DFT results

Q: What does r2SCAN+rVV10 give for tricarbonyl(2,3-dimethylbutadiene)ruthenium adsorbed on clean (110) surface of NiAl (0.92 nm² cell) (remark: the adsorbed molecule has a nearly broken bond)?
A: The shortest C–Ni distance between the molecule and the surface (C in the molecule, Ni in the surface) is 1.78 Å, the shortest O–Al distance between the molecule and the surface (O in the molecule, Al in the surface) is 2.02 Å, the shortest C–Al distance between the molecule and the surface (C in the molecule, Al in the surface) is 2.31 Å, the maximum fractional increase in the molecule's Ru-C bond length upon adsorption is 23 % and the Bader charge of the adsorbate is -1.21 e.